First-principles data

B3 magnesium selenide, (1 1 0)-oriented surface, 12.6 Å slab by RPBE → electron affinity (EA) 3.21 eV
ordered Ga1.5Al0.5NP in Cm, (0 1 0)-oriented surface, 5.3 Å slab by DFT (r2SCAN) → electron affinity (EA) 4.32 eV
scotlandite (lead sulphite), (0 1 0)-oriented surface, 8.0 Å slab by WC → electron affinity (EA) 3.29 eV
α-bismuth sesquioxide in P21/c, (0 1 0)-oriented surface, 4.0 Å slab by PBE+D4 → electron affinity (EA) 2.17 eV
zincblende indium mononitride, (1 1 0)-oriented surface, 3.6 Å slab by hybrid DFT (HSE06) → electron affinity (EA) 4.07 eV [observed: InN (P63mc): electron affinity = 5.8 eV (approximate value)]
diamond-cubic germanium in Fd-3m, (1 1 1)-oriented surface, 13.3-Å-thick slab passivated with hydrogen by HSEsol → electron affinity (EA) 3.97 eV
lithium aluminium oxide in P41212, (0 0 1)-oriented surface, 7.9 Å slab by WC → electron affinity (EA) 2.57 eV
CdSb in Pbca, (001) surface, 13.1 Å film by DFT-PBE → electron affinity (EA) 3.99 eV